When NiCu₄Ga (C2/m, #12) is calculated with r²SCAN, the bulk modulus is 165 GPa.
When L12 LuPt₃ (Pm3̄m, #221) is calculated with r²SCAN, the electrons per atom (filled shells, Lu 5d) is 2.3, the band centre from the Fermi level (filled shells, Lu 5d) is -3.48 eV, the electrons per atom (filled shells, Lu 4f) is 14, the band centre from the Fermi level (filled shells, Lu 4f) is -3.87 eV, the electrons per atom (filled shells, Pt 5d) is 8.9 and the band centre from the Fermi level (filled shells, Pt 5d) is -3.13 eV.
When Ba₂CuN₂ (I4/mmm, #139) is calculated with HSE, the sizes of the largest moments within atomic spheres (N) is 0.33 μB and the sizes of the largest moments within atomic spheres (Cu) is 0.22 μB.
When Ti₄InSn (C2/m, #12) is calculated with r²SCAN, the permittivity at 633 nm (ε1) is 4.3 and the permittivity at 633 nm (ε2) is 23.
When BaGaSn (P6₃/mmc, #194) is calculated with r²SCAN, the interband ε2 (0.5 eV) is 23, the interband ε2 (0.75 eV) is 16, the interband ε2 (1 eV) is 15, the interband ε2 (1.25 eV) is 14, the interband ε2 (1.5 eV) is 15 and the interband ε2 (2 eV) is 20.
We ran r²SCAN on Ca₂B₂O₅ (calcium pyroborate) (P2₁/c, #14) and found that its electron density of states mass is 0.54 m_e, its effective density of conduction states at 300 K is 9.8e+18 per cm³, its distance to the next conduction band is 0.40 eV, its hole mass is 3.6 m_e, its hole density of states mass is 6.2 m_e and its effective density of valence states at 300 K is 3.9e+20 per cm³.
We ran r²SCAN on La₂Pd₅Pt (Pbam, #55) and found that its colour CIELAB (L*) is 77, its colour CIELAB (a*) is -1, its colour CIELAB (b*) is 0.00 and its colour CIELAB (C*) is 1.
We ran r²SCAN on Y₃AuN (Pm3̄m, #221) and found that its unscreened plasma energy of free electrons is 2.64 eV, its lowest plasmon is 7.80 eV, its sunlight absorbed by an opaque piece is 55 %, its daylight through a 10 nm film is 31 % and its mean interband ε2 from 800 to 2500 nm is 18.
We ran r2SCAN+rVV10 on the Mössbauer signal from 119Sn nuclei in Y₆SnTe₃S₂ (C2/m, #12) and found that its isomer shift against CaSnO3 or SnO2 (Sn) is 1.88 mm/s and its quadrupole splitting (Sn) is -0.06 mm/s.
When LaIn₂Bi₃ (Cmmm, #65) is calculated with r2SCAN+rVV10, the width of hyperbolic range is 0.00 eV and the mean interband ε2 from 800 to 2500 nm is 72.
When Ta14NbMo (Cmmm) is calculated with r²SCAN, the elastic constant (C11) is 289 GPa, the elastic constant (C12) is 161 GPa, the elastic constant (C13) is 161 GPa, the elastic constant (C22) is 290 GPa, the elastic constant (C23) is 160 GPa and the elastic constant (C33) is 296 GPa.
When Ni8Ge2Sb (C2/m) is calculated with r²SCAN, the electrons per atom (filled shells, Sb 5s) is 1.6, the band centre from the Fermi level (filled shells, Sb 5s) is -10.98 eV, the electrons per atom (filled shells, Sb 5p) is 3.6 and the band centre from the Fermi level (filled shells, Sb 5p) is -5.12 eV.
We ran HSE on TlSnPS₄ (Pna2₁, #33) and found that its computed least direct gap is 2.22 eV, its computed band gap with spin-orbit coupling is 2.08 eV and its computed least direct gap with spin-orbit coupling is 2.08 eV.
When YZnF₅ (C2/c, #15) is calculated with r²SCAN, the energy above hull is 65 meV/atom, the cohesive energy is 5.04 eV/atom and the density is 4.08 g/cm³.
We ran r2SCAN+rVV10 shifted to the HSE06 gap on CsCd₅Cl₁₁ (C2/m, #12) and found that its refractive index at 589 nm (at 24° from a) is 1.80, its refractive index at 589 nm (along b) is 1.81 and its refractive index at 589 nm (at 47° from c) is 1.86.
When Rb₃MgPa₃S₈ (R3̄m, #166) is calculated with r2SCAN+rVV10, the sizes of spin moments (with spin-orbit coupling, Pa) is 0.94 μB and the net spin moment (with spin-orbit coupling) is 3.80 μB per formula unit.